{"compound": "monoclinic BaCu2InSe3S", "space_group": "Cm", "method": "r2SCAN meta-GGA", "minimum distance from Ba to its nearest neighbors [Å]": 3.170, "longest Ba–neighbour distance in the first coordination sphere [Å]": 3.358}